Calculated properties

r2SCAN+rVV10 on rev-vdW-DF2 geometries gives an ordered monolayer of the alkyne C6H10 (R-C≡CH → RCC* + ½ H2, R = butyl) on clean Ir(111) single-crystal surface (Γ = 4.49 molecules nm⁻², 2/cell) (remark: not checked against measurements; a thicker slab probably binds a little more strongly) a SAM formation energy per molecule vs the unfunctionalized surface and gas-phase precursor (negative if exothermic) of -2.09 eV.
optB88-vdW on rev-vdW-DF2 geometries predicts that an ordered monolayer of the alcohol C10H5F17O (R-OH → RO* + ½ H2, R = 1H,1H,2H,2H-perfluorodecyl) on clean W(110) single-crystal surface (Γ = 2.83 molecules nm⁻², 1/cell) (remark: not checked against measurements) has a SAM formation energy per molecule vs the unfunctionalized surface and gas-phase precursor (negative if exothermic) of -2.77 eV.
r2SCAN+rVV10 on rev-vdW-DF2 geometries gives an ordered monolayer of the thiol C11H25NS (R-SH → RS* + H*, R = 11-aminoundecyl, H* on a surface anion) on bare rutile TiO2(110) (3.49 molecules per nm², 2 per cell) (remark: not checked against measurements; sensitive to the slab's thickness; protons moved, so the layer isn't quite the equation's product) a SAM formation energy per molecule vs the unfunctionalized surface and gas-phase precursor (negative if exothermic) of -1.91 eV.
optB88-vdW on rev-vdW-DF2 geometries predicts that an ordered monolayer of the thiol C11H24S (R-SH → RS* + ½ H2, R = undecyl) on clean (110) facet of RuAl (Γ = 3.19 molecules nm⁻², 2/cell) (remark: not checked against measurements; r2SCAN+rVV10's magnetism here may be an artefact) has a SAM formation energy per molecule vs the unfunctionalized surface and gas-phase precursor (negative if exothermic) of -3.23 eV.
rev-vdW-DF2 gives an ordered monolayer of the thiol C11H25NS (R-SH → RS* + H*, R = 11-aminoundecyl, H* on a surface anion) on bare monoclinic ZrO2(-111) (4.51 molecules per nm², 2 per cell) (remark: not checked against measurements; protons moved, so the layer isn't quite the equation's product) a SAM formation energy per molecule vs the unfunctionalized surface and gas-phase precursor (negative if exothermic) of -2.06 eV and a reaction energy per unit area relative to the uncoated surface and gas-phase molecules (negative = favorable) of -9.3 eV/nm².
BEEF-vdW on rev-vdW-DF2 geometries predicts that an ordered monolayer of the carboxylic acid C12H25NO2 (R-COOH → RCOO* + H*, R = 11-aminoundecyl, H* on a surface anion) on bare AlN(10-10) (2.59 molecules per nm², 2 per cell) (remark: not checked against measurements) has a SAM formation energy per molecule vs the unfunctionalized surface and gas-phase precursor (negative if exothermic) of -5.09 eV.
rev-vdW-DF2 predicts that an ordered monolayer of the thiol C10H5F17S (R-SH → RS* + H*, R = 1H,1H,2H,2H-perfluorodecyl, H* on a surface anion) on bare β-Ga2O3(010) (2.91 molecules per nm², 2 per cell) (remark: not checked against measurements; the uncoated surface has a lower, rebuilt form) has a SAM formation energy per molecule vs the unfunctionalized surface and gas-phase precursor (negative if exothermic) of -2.98 eV and a reaction energy per unit area relative to the uncoated surface and gas-phase molecules (negative = favorable) of -8.7 eV/nm².
rev-vdW-DF2 gives an ordered monolayer of the alkyne C20H38 (C-H* + R-C≡CH → C-CH=CHR*, R = octadecyl) on diamond(111):H at full coverage (one H per topmost C atom) (Γ = 3.65 molecules nm⁻², 1/cell) (remark: not checked against measurements) a SAM formation energy per molecule vs the unfunctionalized surface and gas-phase precursor (negative if exothermic) of -2.64 eV and a reaction energy per unit area relative to the uncoated surface and gas-phase molecules (negative = favorable) of -9.6 eV/nm².
rev-vdW-DF2 predicts that an ordered monolayer of the thiol C12H23F3S (R-SH → RS* + ½ H2, R = 12,12,12-trifluorododecyl) on bare Ag(111) (3.97 molecules per nm², 2 per cell) (remark: not checked against measurements; without the metal adatoms that real thiolates bind) has a SAM formation energy per molecule vs the unfunctionalized surface and gas-phase precursor (negative if exothermic) of -1.67 eV and a reaction energy per unit area relative to the uncoated surface and gas-phase molecules (negative = favorable) of -6.6 eV/nm².
rev-vdW-DF2 predicts that an ordered monolayer of the phosphonic acid C12H24F3O3P (R-PO(OH)2 → RPO3H* + ½ H2, R = 12,12,12-trifluorododecyl) on clean Ni(111) single-crystal surface (Γ = 3.85 molecules nm⁻², 1/cell) (remark: not checked against measurements) has a SAM formation energy per molecule vs the unfunctionalized surface and gas-phase precursor (negative if exothermic) of -2.28 eV, a reaction energy per unit area relative to the uncoated surface and gas-phase molecules (negative = favorable) of -8.8 eV/nm² and a substrate work function before coating of 5.37 eV.
rev-vdW-DF2 predicts that an ordered monolayer of the carboxylic acid C12H24O3 (R-COOH → RCOO* + H*, R = 11-hydroxyundecyl, H* on a surface anion) on (001) face of bare monoclinic HfO2 (Γ = 3.79 molecules nm⁻², 1/cell) (remark: not checked against measurements; the surface may rebuild to a lower form; includes a rearrangement of the surface) has a SAM formation energy per molecule vs the unfunctionalized surface and gas-phase precursor (negative if exothermic) of -3.32 eV and a reaction energy per unit area relative to the uncoated surface and gas-phase molecules (negative = favorable) of -12.6 eV/nm².
optB88-vdW on rev-vdW-DF2 geometries predicts that an ordered monolayer of the alkene C8H8 (Ge-H* + R-CH=CH2 → Ge-CH2CH2R*, R = phenyl) on H-capped Ge(111) (every first-layer Ge bearing a single H) (Γ = 4.81 molecules nm⁻², 2/cell) (remark: not checked against measurements) has a SAM formation energy per molecule vs the unfunctionalized surface and gas-phase precursor (negative if exothermic) of -1.58 eV.
rev-vdW-DF2 predicts that an ordered monolayer of the phosphonic acid C11H25O4P (R-PO(OH)2 → RPO3H* + H*, R = 11-hydroxyundecyl, H* on a surface anion) on adsorbate-free rutile-type SnO2(110) (Γ = 3.11 molecules nm⁻², 2/cell) (remark: not checked against measurements; sensitive to the slab's thickness; a proton has passed between the heads, so the equation gives their average form) has a SAM formation energy per molecule vs the unfunctionalized surface and gas-phase precursor (negative if exothermic) of -4.18 eV and a reaction energy per unit area relative to the uncoated surface and gas-phase molecules (negative = favorable) of -13.0 eV/nm².
rev-vdW-DF2 gives an ordered monolayer of the thiol C12H26S (R-SH → RS* + ½ H2, R = dodecyl) on clean (110) facet of NiAl (Γ = 4.33 molecules nm⁻², 1/cell) (remark: not checked against measurements) a SAM formation energy per molecule vs the unfunctionalized surface and gas-phase precursor (negative if exothermic) of -2.07 eV, a reaction energy per unit area relative to the uncoated surface and gas-phase molecules (negative = favorable) of -9.0 eV/nm² and a substrate work function before coating of 4.95 eV.
rev-vdW-DF2 predicts that an ordered monolayer of the silanetriol C11H27NO3Si (O-H* + R-Si(OH)3 → O-Si(OH)2R* + H2O, R = 11-aminoundecyl) on β-Si3N4(0001) with OH at 6.0 × 10¹⁴ cm⁻² and NH at 6.0 × 10¹⁴ cm⁻² (Γ = 2 molecules nm⁻², 1/cell) (remark: not checked against measurements; the silanes aren't cross-linked; the uncoated surface has a lower, rebuilt form) has a SAM formation energy per molecule vs the unfunctionalized surface and gas-phase precursor (negative if exothermic) of -1.56 eV and a reaction energy per unit area relative to the uncoated surface and gas-phase molecules (negative = favorable) of -3.1 eV/nm².
BEEF-vdW on rev-vdW-DF2 geometries predicts that an ordered monolayer of the carboxylic acid C8H8O2 (R-COOH → RCOO* + ½ H2, R = benzyl) on clean (100) facet of TiN (Γ = 4.48 molecules nm⁻², 2/cell) (remark: not checked against measurements) has a SAM formation energy per molecule vs the unfunctionalized surface and gas-phase precursor (negative if exothermic) of -2.28 eV and a substrate work function before coating of 3.14 eV.
optB88-vdW on rev-vdW-DF2 geometries gives an ordered monolayer of the carboxylic acid C13H26O2 (R-COOH → RCOO* + ½ H2, R = dodecyl) on clean Pt(111) single-crystal surface (Γ = 3.75 molecules nm⁻², 1/cell) (remark: not checked against measurements) a SAM formation energy per molecule vs the unfunctionalized surface and gas-phase precursor (negative if exothermic) of -1.68 eV.
optB88-vdW on rev-vdW-DF2 geometries predicts that an ordered monolayer of the phosphonic acid C18H39O3P (R-PO(OH)2 → RPO3* + H2, R = octadecyl) on clean Au(111) single-crystal surface (Γ = 3.92 molecules nm⁻², 2/cell) (remark: not checked against measurements; without the herringbone reconstruction) has a SAM formation energy per molecule vs the unfunctionalized surface and gas-phase precursor (negative if exothermic) of -0.85 eV.
optB88-vdW on rev-vdW-DF2 geometries gives an ordered monolayer of C6H6O (R-OH → RO* + H*, R = phenyl, H* on a surface anion) on bare tetragonal SrTiO3(001), TiO2-ended (Γ = 3.3 molecules nm⁻², 1/cell) (remark: not checked against measurements) a SAM formation energy per molecule vs the unfunctionalized surface and gas-phase precursor (negative if exothermic) of -1.92 eV.
r2SCAN+rVV10 on rev-vdW-DF2 geometries predicts that an ordered monolayer of the carboxylic acid C7HF5O2 (R-COOH → RCOO* + ½ H2, R = pentafluorophenyl) on bare Co(0001) (2.72 molecules per nm², 1 per cell) (remark: not checked against measurements) has a SAM formation energy per molecule vs the unfunctionalized surface and gas-phase precursor (negative if exothermic) of -1.39 eV and a substrate work function before coating of 5.10 eV.
optB88-vdW on rev-vdW-DF2 geometries predicts that an ordered monolayer of the amine C12H27N (R-NH2 → RNH2*, R = dodecyl) on bare RuO2(110) (3.4 molecules per nm², 2 per cell) (remark: not checked against measurements; r2SCAN+rVV10's magnetism here may be an artefact; without spin, though the layer may be magnetic) has a SAM formation energy per molecule vs the unfunctionalized surface and gas-phase precursor (negative if exothermic) of -3.30 eV.
r2SCAN+rVV10 on rev-vdW-DF2 geometries predicts that an ordered monolayer of the thiol C2H6S (R-SH → RS* + ½ H2, R = ethyl) on clean Al(111) single-crystal surface (Γ = 4.84 molecules nm⁻², 1/cell) (remark: not checked against measurements; a thicker slab binds a little more weakly) has a SAM formation energy per molecule vs the unfunctionalized surface and gas-phase precursor (negative if exothermic) of -1.22 eV.
optB88-vdW on rev-vdW-DF2 geometries predicts that an ordered monolayer of the alkyne C8H6 (R-C≡CH → RCC* + ½ H2, R = phenyl) on clean Cu(100) single-crystal surface (Γ = 4.51 molecules nm⁻², 2/cell) (remark: not checked against measurements) has a SAM formation energy per molecule vs the unfunctionalized surface and gas-phase precursor (negative if exothermic) of -1.45 eV.